Simulation summary

SnHfSiO6 (space group #17) (P2221 order with 100% unlike pairs) was studied in DFT-r2SCAN (remark: doubtful: it includes the strain energy of another functional's geometry), where its energy relative to the P2 ordering equals 0.571 meV per atom.
HfTiSe4 (space group P21/m) was studied in MACE-MPA-0 (machine-learned potential), where its volume equals 22 Å³/atom.